DFT results

Sc₃Al₈Ge(2 2 1̄) slab [C2/m] by r²SCAN → surface energy 1.11 J/m2
LiIn₂S₄ [Fd3̄m] by r²SCAN → net magnetic moment 0.14 μB/atom
Ni₂PtO₄ [Cmmm] by r²SCAN+U → formation energy -0.99 eV/atom
Zn₂AuGaTe₄ [I4̄2m], temperature: 300 by r²SCAN → lattice thermal conductivity in its best direction at 300 K by the Boltzmann equation in r2SCAN 1.61 W/(m K), mean lattice thermal conductivity with one isotope of each element at 300 K by the Boltzmann equation in r2SCAN 1.52 W/(m K), share of the heat-carrying phonons' scattering that is by four-phonon collisions at 300 K by the Boltzmann equation in r2SCAN 25.5 %, free path beyond which half of the heat is carried at 300 K by the Boltzmann equation in r2SCAN 34.1 nm, lattice thermal conductivity along a at 300 K by the Boltzmann equation in r2SCAN 1.61 W/(m K), lattice thermal conductivity along b at 300 K by the Boltzmann equation in r2SCAN 1.61 W/(m K)
Zr₄N₅ [I4/m] by r²SCAN → shear modulus 129 GPa, Young's modulus 321 GPa
Na2CuTiO4 [C2/c] by r²SCAN+U → formation energy -2.17 eV/atom
cubic BaZrO₃ by GGA-PBEsol → computed least direct gap 3.35 eV; vs experiment: smallest direct gap 5.3 eV (cubic perovskite, Gamma-Gamma)
La₂Ti₄O₁₁ [P6₃] by r²SCAN → net magnetic moment 0.00 μB/atom
Ge₃AsP₃ [Pnma], temperature: 300 by r²SCAN → lattice thermal conductivity along c at 300 K by the Boltzmann equation in r2SCAN 37.99 W/(m K)
Tl₄ZrTi₂O₈ [C2/m] by r²SCANh → computed least direct gap 3.11 eV, computed band gap with spin-orbit coupling 3.05 eV, density 6.51 g/cm³, energy above competing phases 76 meV/atom
K₂CdTiSe₄ [I4̄2m] by QSGW → computed band gap 3.32 eV
InAlTe2ICl [P3m1] by r²SCAN+rVV10 with independent particles and HSE06's gap, where absorption reaches 1 per μm (remark: 0.50 eV above the gap) → photon energy at which absorption reaches 1 per μm 2.66 eV
TaVO4 [Cmmm], double counting: following, bands: r2scan, kelvin: 600, wavelength: 633 by r²SCAN+DMFT at 600 K with no U on the anions → reflectance at 633 nm by DMFT 18 %, absorption coefficient at 633 nm by DMFT 3.4 per μm, photon energy at which an insulator's absorption reaches 5 per μm by DMFT 2.1 eV, solar absorptance of an insulator's 200 nm film by DMFT 48 %
SrHfS₃ [R3̄] by r²SCAN → shear modulus 23 GPa, Young's modulus 61 GPa
SnBr₂ [P3̄m1] by r²SCAN → shear modulus 5 GPa, Young's modulus 13 GPa
Y₂O₂Te [I4/mmm], temperature: 300, grain: 50 by Boltzmann equation in PET-MAD, on a structure that the potential relaxed and DFT didn't → share of the lattice thermal conductivity that is tunnelling between modes at 300 K by the Boltzmann equation in a learned potential 1.17 %, share of the heat-carrying phonons' scattering that is by four-phonon collisions at 300 K by the Boltzmann equation in a learned potential 9.7 %, free path beyond which half of the heat is carried at 300 K by the Boltzmann equation in a learned potential 20.1 nm, lattice thermal conductivity along a at 300 K by the Boltzmann equation in a learned potential 13.96 W/(m K), lattice thermal conductivity along b at 300 K by the Boltzmann equation in a learned potential 13.96 W/(m K), lattice thermal conductivity along c at 300 K by the Boltzmann equation in a learned potential 5.17 W/(m K)